{"compound": "Mn6BP", "space_group": "C2", "method": "DFT-r2SCAN", "DOS at E_F [per eV per atom]": 0.54}
{"compound": "Mg2HfRh4Ga", "space_group": "P4/mmm", "method": "DFT-r2SCAN", "DOS at E_F [per eV per atom]": 0.21}
{"compound": "AgGaSn2", "space_group": "P4/mmm, No. 123", "method": "DFT-r2SCAN", "DOS at E_F [per eV per atom]": 0.36}
{"compound": "Sr2Mg15Al2", "space_group": "R-3m", "method": "DFT-r2SCAN", "DOS at E_F [per eV per atom]": 0.33}
{"compound": "Tm2ReB6", "space_group": "Pbam", "method": "DFT-r2SCAN", "DOS at E_F [per eV per atom]": 0.19}
{"compound": "NdFeSi2", "space_group": "Cmcm", "method": "DFT-r2SCAN", "DOS at E_F [per eV per atom]": 0.38}
{"compound": "Ca2Pd2Si", "space_group": "Fdd2, No. 43", "method": "DFT-r2SCAN", "DOS at E_F [per eV per atom]": 0.25}
{"compound": "Mn2PdTe4", "space_group": "Fd-3m, No. 227", "method": "r2SCAN+rVV10", "DOS at E_F [per eV per atom]": 0.40}
{"compound": "Ti3Si", "space_group": "P42/n", "method": "DFT-r2SCAN", "DOS at E_F [per eV per atom]": 0.69}
{"compound": "In2Zr3Te6", "space_group": "C2/m, No. 12", "method": "r2SCAN+rVV10", "DOS at E_F [per eV per atom]": 0.45}
{"compound": "V2RuIr", "space_group": "P21/m, No. 11", "method": "DFT-r2SCAN", "DOS at E_F [per eV per atom]": 0.59}
{"compound": "CaLaZnSn", "space_group": "F-43m, No. 216", "method": "DFT-r2SCAN", "DOS at E_F [per eV per atom]": 0.76}